| Crystal | Space group | System | Theory | Remark | Result |
|---|---|---|---|---|---|
| orthorhombic NbMoIr2Co4 | Cmmm | - | DFT (r2SCAN) | doubtful: it includes the strain energy of another functional's geometry | formation energy from the elements -0.12 eV atom⁻¹ |
| Ti2CrRu | Fm-3m | - | TM | - | atomic volume 14.3 Å^3/atom |
| triclinic C6H14N2O10 | P-1 | - | r2SCAN+D3(BJ) | doubtful | hole conductivity effective mass (directional harmonic mean) 2.673 m0 |
| monoclinic SnPb5S3TeSe2 | Cm | - | hybrid DFT (HSE06) | - | calculated direct band gap 0.840 eV |
| monoclinic Pd3Pt3Si8 | P2/m | using the Pd3Pt3Ge8 cell parameters | MS-PBEl | doubtful: the cells may differ in a second way, such as a distortion that only some of them made, so their differences needn't come from the stated change | average DOS within approximately ±0.4 eV of the Fermi level 0.340 states/eV per atom |
| Sc5TiZn6 | Immm | - | DFT (PBEsol) | - | total magnetic moment per atom 0.07 Bohr magnetons per atom |
| tetragonal AgGaS2 | I-42d | using the AgGaSe2 cell parameters | DFT-LDA | - | hole conductivity effective mass (directional harmonic mean) 0.199 m0 |
| tetragonal LiAgIn2Se4 | I-4 | - | HISS | - | electron effective mass 0.18 m0 |